r²SCAN gives vanadium (V, which isn't a vacancy) on Ga's site in GaAl7N8 [Cm] (an ordered alloy) a Bader charge of the V atom in charge state +2 of 2.04 e, a Bader charge of the V atom in charge state +1 of 1.89 e, a Bader charge of the V atom in charge state 0 of 1.67 e and a Bader charge of the V atom in charge state -1 of 1.36 e.